DFT results

According to r²SCAN+rVV10//rev-vdW-DF2, MoCl4 adsorbed on the Mo(111) surface (remark: the same calculation in rev-vdW-DF2 missed its lab check on binding energies; some starts fell apart, so it may be short-lived) has a ΔG_ads (harmonic approximation, 200 °C, 10 Pa) of -4.40 eV, a ΔG_ads (harmonic approximation, 300 °C, 10 Pa) of -4.12 eV and a ΔG_ads (harmonic approximation, 400 °C, 10 Pa) of -3.83 eV.

According to RPBE//rev-vdW-DF2, CH3NH2 adsorbed on the Ir(111) surface (remark: the same calculation in rev-vdW-DF2 missed its lab check on binding energies) has a ΔG_ads (harmonic approximation, 200 °C, 10 Pa) of 0.55 eV, a ΔG_ads (harmonic approximation, 300 °C, 10 Pa) of 0.80 eV and a ΔG_ads (harmonic approximation, 400 °C, 10 Pa) of 1.05 eV.

At the r²SCAN+rVV10//rev-vdW-DF2 level, CO* on Al-terminated Al3Ti(110) (remark: the same calculation in rev-vdW-DF2 missed its lab check on binding energies) shows a ΔG_ads (harmonic approximation, 200 °C, 10 Pa) of -0.15 eV, a ΔG_ads (harmonic approximation, 300 °C, 10 Pa) of 0.08 eV and a ΔG_ads (harmonic approximation, 400 °C, 10 Pa) of 0.31 eV.

At the RPBE//rev-vdW-DF2 level, Al/Rh-terminated RhAl(110) with adsorbed Al(C2H5)Cl2 (remark: the same calculation in rev-vdW-DF2 missed its lab check on binding energies) shows a ΔG_ads (harmonic approximation, 200 °C, 10 Pa) of 0.57 eV, a ΔG_ads (harmonic approximation, 300 °C, 10 Pa) of 0.84 eV and a ΔG_ads (harmonic approximation, 400 °C, 10 Pa) of 1.10 eV.

At the optB88-vdW//rev-vdW-DF2 level, CH3CH2CH3 adsorbed on the Co(0001) surface (remark: the same calculation in rev-vdW-DF2 missed its lab check on binding energies) shows a ΔG_ads (harmonic approximation, 200 °C, 10 Pa) of 0.64 eV, a ΔG_ads (harmonic approximation, 300 °C, 10 Pa) of 0.85 eV and a ΔG_ads (harmonic approximation, 400 °C, 10 Pa) of 1.07 eV.

According to RPBE//rev-vdW-DF2, Si2H6(ads) on the mixed Mo–Si termination of tetragonal MoSi2(110) (remark: the same calculation in rev-vdW-DF2 missed its lab check on binding energies; an adsorbate has partly split) has a ΔG_ads (harmonic approximation, 200 °C, 10 Pa) of 0.11 eV, a ΔG_ads (harmonic approximation, 300 °C, 10 Pa) of 0.37 eV and a ΔG_ads (harmonic approximation, 400 °C, 10 Pa) of 0.64 eV.

According to r²SCAN+rVV10//rev-vdW-DF2, HCHO* on Si-terminated Mo3Si(110) (remark: the same calculation in rev-vdW-DF2 missed its lab check on binding energies) has a ΔG_ads (harmonic approximation, 200 °C, 10 Pa) of -0.09 eV, a ΔG_ads (harmonic approximation, 300 °C, 10 Pa) of 0.17 eV and a ΔG_ads (harmonic approximation, 400 °C, 10 Pa) of 0.42 eV.

At the optB88-vdW//rev-vdW-DF2 level, Co(CH2CHCH2)(CO)3* on Si-terminated CoSi2(111) (remark: the same calculation in rev-vdW-DF2 missed its lab check on binding energies; an adsorbed state has a lower form, perhaps behind a barrier) shows a ΔG_ads (harmonic approximation, 200 °C, 10 Pa) of 0.63 eV, a ΔG_ads (harmonic approximation, 300 °C, 10 Pa) of 0.90 eV and a ΔG_ads (harmonic approximation, 400 °C, 10 Pa) of 1.16 eV.

At the RPBE//rev-vdW-DF2 level, adsorbed HfBr3 on the silicon-terminated (210) surface of HfSi (indexed with b < c < a) (remark: the same calculation in rev-vdW-DF2 missed its lab check on binding energies) shows a ΔG_ads (harmonic approximation, 200 °C, 10 Pa) of -1.12 eV, a ΔG_ads (harmonic approximation, 300 °C, 10 Pa) of -0.84 eV and a ΔG_ads (harmonic approximation, 400 °C, 10 Pa) of -0.56 eV.

According to rev-vdW-DF2, acetylacetone (Hacac) adsorbed on the Ru(0001) surface (Hacac: acetylacetone (enol)) (remark: this method missed its lab check on binding energies) has a ΔG_ads (harmonic approximation, 200 °C, 10 Pa) of -0.30 eV, a ΔG_ads (harmonic approximation, 300 °C, 10 Pa) of 0.01 eV and a ΔG_ads (harmonic approximation, 400 °C, 10 Pa) of 0.32 eV.

According to rev-vdW-DF2, Ni/Si-terminated NiSi(111) with adsorbed NO (remark: this method missed its lab check on binding energies) has a ΔG_ads (harmonic approximation, 200 °C, 10 Pa) of -1.53 eV, a ΔG_ads (harmonic approximation, 300 °C, 10 Pa) of -1.27 eV and a ΔG_ads (harmonic approximation, 400 °C, 10 Pa) of -1.01 eV.

At the optB88-vdW//rev-vdW-DF2 level, Al/Ni-terminated NiAl(110) with adsorbed AlH(CH3)Cl (remark: the same calculation in rev-vdW-DF2 missed its lab check on binding energies) shows a ΔG_ads (harmonic approximation, 200 °C, 10 Pa) of -0.55 eV, a ΔG_ads (harmonic approximation, 300 °C, 10 Pa) of -0.29 eV and a ΔG_ads (harmonic approximation, 400 °C, 10 Pa) of -0.03 eV.

According to r²SCAN+rVV10//rev-vdW-DF2, SiI4 adsorbed on Si-terminated C54-TiSi2(111) (remark: the same calculation in rev-vdW-DF2 missed its lab check on binding energies) has a ΔG_ads (harmonic approximation, 200 °C, 10 Pa) of 0.59 eV, a ΔG_ads (harmonic approximation, 300 °C, 10 Pa) of 0.85 eV and a ΔG_ads (harmonic approximation, 400 °C, 10 Pa) of 1.11 eV.

According to optB88-vdW//rev-vdW-DF2, the cyclo-CH(CH2CH3)CH2CH2CH2CH2 adsorption structure on Rh(211) (remark: the same calculation in rev-vdW-DF2 missed its lab check on binding energies) has a ΔG_ads (harmonic approximation, 200 °C, 10 Pa) of 0.09 eV, a ΔG_ads (harmonic approximation, 300 °C, 10 Pa) of 0.35 eV and a ΔG_ads (harmonic approximation, 400 °C, 10 Pa) of 0.61 eV.

At the rev-vdW-DF2 level, Si3H8 adsorbed on Si/Ti-terminated Ti5Si3(0001) (remark: this method missed its lab check on binding energies; the program warned about an electronic state) shows a ΔG_ads (harmonic approximation, 200 °C, 10 Pa) of -1.28 eV, a ΔG_ads (harmonic approximation, 300 °C, 10 Pa) of -0.99 eV and a ΔG_ads (harmonic approximation, 400 °C, 10 Pa) of -0.71 eV.

At the r²SCAN+rVV10//rev-vdW-DF2 level, SiH3CH2CHCH2 adsorbed on Si-terminated MnP-type RhSi(011) (axes b < a < c) (remark: the same calculation in rev-vdW-DF2 missed its lab check on binding energies) shows a ΔG_ads (harmonic approximation, 200 °C, 10 Pa) of 0.23 eV, a ΔG_ads (harmonic approximation, 300 °C, 10 Pa) of 0.52 eV and a ΔG_ads (harmonic approximation, 400 °C, 10 Pa) of 0.81 eV.

At the RPBE//rev-vdW-DF2 level, Al/Co-terminated CoAl(110) with adsorbed CH3CCH (remark: the same calculation in rev-vdW-DF2 missed its lab check on binding energies) shows a ΔG_ads (harmonic approximation, 200 °C, 10 Pa) of -0.67 eV, a ΔG_ads (harmonic approximation, 300 °C, 10 Pa) of -0.40 eV and a ΔG_ads (harmonic approximation, 400 °C, 10 Pa) of -0.14 eV.

At the optB88-vdW//rev-vdW-DF2 level, Al(EtCp)I2 adsorbed on Al/Ir-terminated IrAl(110) (remark: the same calculation in rev-vdW-DF2 missed its lab check on binding energies) shows a ΔG_ads (harmonic approximation, 200 °C, 10 Pa) of -1.90 eV, a ΔG_ads (harmonic approximation, 300 °C, 10 Pa) of -1.58 eV and a ΔG_ads (harmonic approximation, 400 °C, 10 Pa) of -1.26 eV.

At the r²SCAN+rVV10//rev-vdW-DF2 level, cyclo[CH2CH2CH2CHCH](ads) on TaSi2(10-12), Si-terminated (remark: the same calculation in rev-vdW-DF2 missed its lab check on binding energies) shows a ΔG_ads (harmonic approximation, 200 °C, 10 Pa) of 0.13 eV, a ΔG_ads (harmonic approximation, 300 °C, 10 Pa) of 0.41 eV and a ΔG_ads (harmonic approximation, 400 °C, 10 Pa) of 0.68 eV.

At the optB88-vdW//rev-vdW-DF2 level, Cu(dmap)2 adsorbed on Al-terminated θ-CuAl2(001) (dmap: 1-dimethylamino-2-propoxide) (remark: the same calculation in rev-vdW-DF2 missed its lab check on binding energies) shows a ΔG_ads (harmonic approximation, 200 °C, 10 Pa) of -3.31 eV, a ΔG_ads (harmonic approximation, 300 °C, 10 Pa) of -3.00 eV and a ΔG_ads (harmonic approximation, 400 °C, 10 Pa) of -2.70 eV.

At the rev-vdW-DF2 level, AlH2F adsorbed on W(110) (remark: this method missed its lab check on binding energies; some starts fell apart, so it may be short-lived) shows a ΔG_ads (harmonic approximation, 200 °C, 10 Pa) of -2.05 eV, a ΔG_ads (harmonic approximation, 300 °C, 10 Pa) of -1.80 eV and a ΔG_ads (harmonic approximation, 400 °C, 10 Pa) of -1.56 eV.

At the r²SCAN+rVV10//rev-vdW-DF2 level, N2 adsorbed on N/Ti-terminated TiN(100) (remark: the same calculation in rev-vdW-DF2 missed its lab check on binding energies) shows a ΔG_ads (harmonic approximation, 200 °C, 10 Pa) of 0.52 eV, a ΔG_ads (harmonic approximation, 300 °C, 10 Pa) of 0.73 eV and a ΔG_ads (harmonic approximation, 400 °C, 10 Pa) of 0.94 eV.

According to rev-vdW-DF2, SiBr3CH3* on Si-terminated NbSi2(10-12) (remark: this method missed its lab check on binding energies) has a ΔG_ads (harmonic approximation, 200 °C, 10 Pa) of 0.81 eV, a ΔG_ads (harmonic approximation, 300 °C, 10 Pa) of 1.07 eV and a ΔG_ads (harmonic approximation, 400 °C, 10 Pa) of 1.32 eV.

At the r²SCAN+rVV10//rev-vdW-DF2 level, atomic Zn adsorbed on Ni(111) (remark: the same calculation in rev-vdW-DF2 missed its lab check on binding energies) shows a ΔG_ads (harmonic approximation, 200 °C, 10 Pa) of -0.87 eV, a ΔG_ads (harmonic approximation, 300 °C, 10 Pa) of -0.67 eV and a ΔG_ads (harmonic approximation, 400 °C, 10 Pa) of -0.47 eV.